Computed values

amorphous InGaZnO4 with a low mass density of 4.75 g cm⁻³, O atom (bonded to 2 Ga and 1 Zn; 3.25 Å from the defect) at an O vacancy (charge 0; the missing O was bonded to 1 In and 2 Ga; nearest metals In at 1.6 Å, Ga at 1.6 Å, Ga at 2.5 Å, Ga at 3.3 Å and Ga at 3.6 Å) by r2SCAN (remark: such values missed their lab check; a learned potential made the glass; includes a lasting rearrangement of the glass) → quadrupole coupling C_Q of ¹⁷O 4.80 MHz, field-gradient asymmetry η 0.56